| Formula | Space group | Theory | Remark | Alloy formation enthalpy from the R3m parent compounds Al$_{2}$AsSb and Al$_{2}$PSb [meV per atom] |
|---|---|---|---|---|
| Al6As2PSb3 | Cm | PW91 | doubtful: it includes the strain energy of another functional's geometry | -0.527 |